CaMgSe2 (R3m); PBEsol on HSE06 bands + spin-orbit coupling; electron mobility (directional average, 300 K) 21.13 cm²/Vs; in-plane (basal) electron mobility at 300 K 25.95 cm²/Vs; electron mobility parallel to c at 300 K 11.51 cm²/Vs; 300 K hole mobility μp, avg. over crystal directions 27.71 cm²/Vs; in-plane (ab) hole mobility at 300 K 12.86 cm²/Vs; hole mobility μh along [001] at 300 K 57.39 cm²/Vs
Zn4SSeTe2 (Cm), -3% uniaxial strain along [010]; r²SCAN; min. optical phonon freq. at Γ (imag. as negative) 49.11 cm^-1
Fe2NiTe3 (R-3c); GGA-PBEsol; cell volume per atom 16.9 A^3/atom
BaTiMnSb2O (Pmmm); GGA-PBEsol; heat of formation -1.13 eV atom⁻¹
Sr2PbSiCl2 (C2/c); r2SCAN+SOC (remark: doubtful: so small a gap may close between the k-points); computed E_gap 0.07 eV
ScGaZnO4 (R3m), +1.5% isotropic strain within the (0001) plane; GGA-PBEsol; strain energy 4.431 meV atom⁻¹; mean biaxial stress (tension positive) 4.106 GPa
CaReF6 (R-3); GGA-PBEsol (remark: without LO-TO splitting); highest phonon wavenumber at q = 0 (without LO–TO splitting) 658 cm^-1
TiCuAl2 (P4/mmm); PET-OMat-S (machine-learned potential); cell volume per atom 14.7 A^3/atom
TiPtS2Se2 (C2/m), at the lattice parameters of SnPtS2Se2; r2SCAN+rVV10 (remark: without LO-TO splitting); highest phonon wavenumber at q = 0 (without LO–TO splitting) 308 cm^-1
VW3Se7Te (P3m1); rVV10; C13 14.09 GPa; C33 54.37 GPa; C44 13.42 GPa; maximum local spin moment 0.912 μB; Poisson's ratio from the Hill-averaged bulk and shear moduli 0.239
ordered In0.5Ga0.5P0.5As0.5 (P3m1), -0.8% isotropic strain within the (10-10) plane; GGA-PBEsol; strain energy 1.250 meV atom⁻¹; mean biaxial stress (tension positive) -1.083 GPa
ZnLi3 (Pm-3m); RPA@r2SCAN; heat of formation -0.05 eV atom⁻¹
BaAlGaSn2 (I-4m2); HSE (remark: doubtful: it includes the strain energy of another functional's geometry); heat of formation -0.32 eV atom⁻¹
LaYO2 (R-3m); MACE-MPA-0 (machine-learned potential); heat of formation -3.01 eV atom⁻¹
SnGeHfO6 (P312); HSE; computed E_gap 3.60 eV
ordered Al0.5Ga1.5Te3 (P1); PBEsol+D3(BJ); heat of formation -0.24 eV atom⁻¹
AlPtNiZn (I-4m2); GGA-PBEsol (remark: without LO-TO splitting); highest phonon wavenumber at q = 0 (without LO–TO splitting) 299 cm^-1
A15 Nb3Sb, 4 GPa; GGA-PBEsol; K0 206 GPa
YIn2Cu3O6 (C2/m); HSE (remark: doubtful: it includes the strain energy of another functional's geometry); formation energy referenced to the R-3m phases of YCuO2 and InCuO2 19.74 meV atom⁻¹
CdZn3W4O16 (P2), +1% biaxial strain in the (100) plane; GGA-PBEsol; static dielectric constant κ 20.2
AlAsSnSe (P3m1); MACE-MPA-0+D3(BJ) (machine-learned potential); cell volume per atom 27.1 A^3/atom
CuSbTe (C2/c), at the lattice parameters of AuSbTe; r²SCAN; computed min. direct gap 0.545 eV
Lu3Ag2Al (P-3m1), at the lattice parameters of Y3Ag2Al; GGA-PBEsol; 300 K lattice-scattering resistivity in the basal plane 42.68 μΩ-cm; 300 K lattice-scattering resistivity along c 57.30 μΩ-cm; λe-ph 0.501; electronic mean free path ℓ at 300 K 3.837 nm
CsTiO6Cl (P312); r2SCAN+D3(BJ)-ATM; cell volume per atom 15.3 A^3/atom